DFT results

Pd6GaSe2 (I4mm) by r²SCAN -> states at the Fermi level per eV per atom of its element (Pd 4d) 0.38, states at the Fermi level per eV per atom of its element (Ga 4s) 0.052, states at the Fermi level per eV per atom of its element (Ga 4p) 0.11, states at the Fermi level per eV per atom of its element (Se 4p) 0.60